NbPd7Pt4 (P-1) / r²SCAN / states at Fermi level with spin-orbit coupling 0.86 per eV per atom
Pb2P3O10 (Cm) / r²SCAN / states at Fermi level with spin-orbit coupling 0.32 per eV per atom
Ti2Ni2PtCuAl2 (P-4m2) / r²SCAN / states at Fermi level with spin-orbit coupling 0.57 per eV per atom / cohesive energy with spin-orbit coupling 4.99 eV/atom
alpha-zirconium diantimonide / r²SCAN / states at Fermi level with spin-orbit coupling 0.17 per eV per atom
WCr3B2 (Fmm2) / r²SCAN / states at Fermi level with spin-orbit coupling 0.73 per eV per atom / cohesive energy with spin-orbit coupling 5.26 eV/atom
Ta3Fe2Ru (P4/mmm) / r²SCAN / states at Fermi level with spin-orbit coupling 0.59 per eV per atom / cohesive energy with spin-orbit coupling 6.51 eV/atom
AuCl6F2 (P-1) / r2SCAN+rVV10 / states at Fermi level with spin-orbit coupling 0.50 per eV per atom
Hf2MoB2 (P4/mbm) / r²SCAN / states at Fermi level with spin-orbit coupling 0.46 per eV per atom
Li4PtHgGe2 (P-4m2) / r²SCAN / states at Fermi level with spin-orbit coupling 0.24 per eV per atom
La2PtSe (P63/mmc) / r2SCAN+rVV10 / states at Fermi level with spin-orbit coupling 0.27 per eV per atom
LiMn5I12 (C2/m) / r2SCAN+U+rVV10 / states at Fermi level with spin-orbit coupling 0.42 per eV per atom
Ba3ScPu2O9 (P-3m1) / r²SCAN / states at Fermi level with spin-orbit coupling 0.79 per eV per atom
FeIr (R-3m) / r²SCAN / states at Fermi level with spin-orbit coupling 0.74 per eV per atom / cohesive energy with spin-orbit coupling 5.62 eV/atom
AsTe2 (C2/m) / r2SCAN+rVV10 / states at Fermi level with spin-orbit coupling 0.36 per eV per atom
Ti2NbPtN (P4/mmm) / r²SCAN / states at Fermi level with spin-orbit coupling 0.58 per eV per atom / cohesive energy with spin-orbit coupling 6.26 eV/atom
Ca2SnBi (P4/mmm) / r2SCAN+rVV10 / states at Fermi level with spin-orbit coupling 0.39 per eV per atom
Hf2Pt9Cu (P4/mmm) / r²SCAN / states at Fermi level with spin-orbit coupling 0.67 per eV per atom / cohesive energy with spin-orbit coupling 5.98 eV/atom
Hf2RhCu3 (P4mm) / r²SCAN / states at Fermi level with spin-orbit coupling 0.41 per eV per atom / cohesive energy with spin-orbit coupling 5.20 eV/atom
Ag2Au8Sn (C2/m) / r²SCAN / states at Fermi level with spin-orbit coupling 0.28 per eV per atom
Ta14WIr (Cmmm) / r²SCAN / states at Fermi level with spin-orbit coupling 0.91 per eV per atom / cohesive energy with spin-orbit coupling 7.59 eV/atom
MgAg2Sb (P4/mmm) / r²SCAN / states at Fermi level with spin-orbit coupling 0.22 per eV per atom
Ca3In2Sn (Cmmm) / r²SCAN / states at Fermi level with spin-orbit coupling 0.27 per eV per atom
HgPaCl2 (R-3m) / r2SCAN+rVV10 / states at Fermi level with spin-orbit coupling 0.49 per eV per atom
Mg5RhPt4 (P4/mmm) / r²SCAN / states at Fermi level with spin-orbit coupling 0.30 per eV per atom / cohesive energy with spin-orbit coupling 4.23 eV/atom